{"formula": "CsInHf2O6", "sg": "P-1, #2", "xc": "r2SCAN+rVV10", "formation energy [eV per atom]": -3.00}
{"formula": "chalcopyrite CuBTe2", "xc": "r2SCAN+rVV10", "formation energy [eV per atom]": 0.10}